Calculated properties

Al3 Cu2 Sn1 in Fmm2, orthorhombic was studied in PBEsol, where its enthalpy of formation equals -0.10 eV per atom.
Cd3 Se1 Te5 Zn3 in P3m1, trigonal was studied in LDA (remark: doubtful: it includes the strain energy of another functional's geometry), where its enthalpy of formation equals -0.35 eV per atom.
Within PET-MAD-S 1.6 (machine-learned potential), YAg2Ga2 in I4/mmm is found to have an enthalpy of formation of -0.44 eV per atom.
Within rVV10, Nb3SnS7Se in P3m1 is found to have an enthalpy of formation of -0.86 eV per atom.
Within rSCAN, Ti6Si2As in P-62m (remark: doubtful: it includes the strain energy of another functional's geometry) is found to have an enthalpy of formation of -0.81 eV per atom.
Within PBEsol, Al2 As4 Sr3 in C2/c, monoclinic is found to have an enthalpy of formation of -0.97 eV per atom.
Within MACE-MPA-0 (machine-learned potential), ordered ZnS0.5Se0.25Te0.25 in R3m, rhombohedral is found to have an enthalpy of formation of -0.38 eV per atom.
Within PET-OMAD-S (machine-learned potential), C1 Ge8 Si7 in R3m, rhombohedral is found to have an enthalpy of formation of 0.16 eV per atom.